When O/Al(111) with 21.8 O atoms nm⁻² adsorbed on the originally clean surface (0.83 nm^2 surface supercell) is calculated with r²SCAN+rVV10 (remark: a rebuilt layer, which a real surface needn't reach; from a provisional projection), the ⟨ICOHP⟩ of O–Al bonds, added O bound to 3 Al is -5.73 eV and the mean O-Al bond order (ICOBI) for added O bonded to 3 Al is 0.52.